Calculations on trigonal BaGeOsO₆ (P312) with HSE06 yield a unit-cell edge length a of 5.155 angstrom, a cell length c of 5.625 angstrom, a ρ_calc of 6.364 g/cm3, an avg. NN distance rNN of 1.991 angstrom and a shortest nearest-neighbor distance of 1.893 angstrom. Calculations on the (010) surface of Al3PAs2 (Imm2) (17.9 Å film) with TPSS yield a theoretical lowest direct band-gap energy E_dir of 1.526 eV. Calculations on NiAgRuCu2Al5 (Cm) with PET-OMat-S (machine-learned potential) yield a Hill-averaged shear modulus GH of 49.37 GPa, a Hill-averaged Young's modulus of 130.2 GPa, a highest Gamma-point phonon wavenumber of the calculated cell of 395.2 cm⁻¹, a Poisson's ratio (Voigt–Reuss–Hill average) of 0.318, a vL (polycrystal) of 5.561 km/s and an isotropic aggregate VS of 2.871 km/s. Calculations on orthorhombic Al₅As₄Sb (Imm2) with r²SCAN+rVV10 yield a theoretical widest DOS gap near the Fermi level EF of 1.165 eV and a theoretical highest occupied to lowest unoccupied eigenvalue gap of 1.165 eV. Calculations on an orthorhombic intermetallic PtAg₂Cu₃(110) slab (Pmmm) (8.8 Å film) with rMS-RPBEl yield a near-Fermi-level density of states (DOS, window half-width ≈ 0.2 eV) of 0.384 states/eV per atom. With TASK, we obtain for a tetragonal intermetallic RhPtNi₂(100) slab (I4̄m2) (5.5 Å film) a near-Fermi-level density of states (DOS, window half-width ≈ 0.2 eV) of 1.211 states/eV per atom, a spin polarization near the Fermi level of -61.11 % and a highest spin moment of any atom of 1.122 μB. Calculations on SrMg2H6 (P-31m) with PBEsol yield a V/N of 12.8 A^3/atom. With r2SCAN, we obtain for monoclinic rhodium tantalum oxide RhTaO₄ (P2/c) a unit-cell edge length a of 4.542 angstrom, a cell length b of 5.688 angstrom and a cell length c of 5.122 angstrom. Calculations on Li3Ag3Au5 (Cm) with PBEsol yield a V/N of 15.9 A^3/atom. With rVV10, we obtain for orthorhombic Hf₆Co₄Si₃Ge₃ (Amm2) (remark: doubtful: it includes the strain energy of another functional's geometry) an excess enthalpy over a mechanical mixture of Cmcm Hf₃Co₂Si₃ and Cmcm Hf₃Co₂Ge₃ of 8.939 meV/atom. Calculations on a tetragonal NaH₃ZnO₃(100) slab (P4₂bc) (10.7 Å film) with PBEsol yield a theoretical electronic band gap of 2.65 eV. Calculations on a vanadium substitutional on palladium (site 1 of 2) in D022 TaPd₃ (I4/mmm) (1 in 27) with r2SCAN yield a near-Fermi-level density of states (DOS, window half-width ≈ 0.4 eV) of 0.426 states/eV per atom, a spin polarization near the Fermi level of 1.81 %, a total magnetic moment per cell of 1.738 μB and a highest spin moment of any atom of 1.216 μB. Calculations on rhombohedral hafnium titanium nitride Hf₂Ti₅N₇ (R3̄m) with r²SCAN+rVV10 yield a near-Fermi-level density of states (DOS, window half-width ≈ 0.4 eV) of 0.383 states/eV per atom. With MEAM (force field), we obtain for a tetragonal intermetallic NiCu₃(110) slab (P4/mmm) (8.8 Å film) a surface energy γ of 1.47 J/m2. With PBEsol, we obtain for monoclinic intermetallic NbVAu₁₀ (C2/m) (remark: not the ground state) a near-Fermi-level density of states (DOS, window half-width ≈ 0.4 eV) of 0.741 states/eV per atom, a spin polarization near the Fermi level of 18.11 %, a Hill-averaged shear modulus GH of 35.24 GPa, a Hill-averaged Young's modulus of 98.96 GPa, a highest Gamma-point phonon wavenumber of the calculated cell of 188.0 cm⁻¹ and a highest spin moment of any atom of 2.293 μB. With SevenNet-l3i5 (machine-learned potential), we obtain for a neutral vacant zinc site (Va_Zn) in trigonal strontium zinc fluoride SrZn₂F₆ (P3̄1m) (27-atom cell, from the pure elements) a defect formation energy of 7.99 eV. With r²SCAN+rVV10, we obtain for neutral antisite molybdenum on the tin sublattice (Mo_Sn) (site 1 of 2) in orthorhombic niobium molybdenum tin sulfide NbMoSn₂S₈ (Pmm2) (24-atom cell, from the pure elements) a defect formation energy of -1.59 eV. With r2SCAN, we obtain for a cadmium substitutional on gold (Cd_Au) (site 2 of 3) in monoclinic intermetallic BaAu₁₂ (C2/m) (1 in 24) a substitution energy of -0.52 eV. With r²SCAN+D4, we obtain for an arsenic substitutional on phosphorus (As_P) (4-fold site) in tetragonal lanthanum copper phosphide LaCu₄P₃ (P4/mmm) (1 in 12) a substitution energy of 0.25 eV. With LDA, we obtain for a cubic intermetallic SrPtIn(001) slab (P2₁3) (3.5 Å film) (remark: doubtful: it includes the strain energy of another functional's geometry) a surface energy γ of 0.92 J/m2. With rVV10, we obtain for an ultrathin sheet of monoclinic tantalum tungsten sulfide TaW₂S₆ (Cm) (2 layers) a cleavage energy Ecl of 0.51 J/m2. With PBEsol, we obtain for a film with its surfaces parallel to the (001) planes of scandium gallium nitride Sc₃Ga₂N₅ (about 8 Å thick ({110} on the underlying cubic axes), with P for the outermost N) an avg. NN distance rNN of 2.203 angstrom, a thickness t measured between outermost atomic centres of 7.985 angstrom and a nearest-neighbour separation between a substitutional atom and the host film of 2.436 angstrom. With HSEsol, we obtain for orthorhombic gold copper zirconium telluride Au₂CuZrTe₄ (Fmm2) (remark: doubtful: it relaxed to a cell whose proportions differ from the given one's by over 8%) a near-Fermi-level density of states (DOS, window half-width ≈ 0.4 eV) of 0.412 states/eV per atom. With GW (G₀W₀@r²SCAN), we obtain for orthorhombic magnesium aluminum gallium oxide MgAlGaO₄ (Imma) a theoretical electronic band gap of 6.70 eV.